Task: estimate the vdW-DF2 result for P substituting for Si (site 2 of 3) in 6H-SiC [P63mc] (1 in 24) (remark: doubtful).
Answer: net spin moment of the cell 0.329 μB and largest spin moment on one atom 0.047 μB

Q: What does HSE06 hybrid DFT give for In substituting for Zn (site 3 of 3) in CdZnSSe [P3m1] (1 in 9) (remark: doubtful)?
A: The net spin moment of the cell is 0.500 μB and the largest spin moment on one atom is 0.172 μB.

Task: estimate the DFT (PBE) result for Re at the Ru position in RuAsP [#31] (1/8 substitution) (remark: doubtful: the moment doesn't fit the electron count, so bands are partly filled on this k-mesh).
Answer: net spin moment of the cell 0.637 μB and largest spin moment on one atom 0.346 μB

Task: estimate the revPBE result for a neutral Pb vacancy (site 1 of 2) in Pb2HfZrO6 [R3m] (30-atom cell) (remark: doubtful: the moment doesn't fit the electron count, so bands are partly filled on this k-mesh).
Answer: net spin moment of the cell 1.777 μB and largest spin moment on one atom 0.247 μB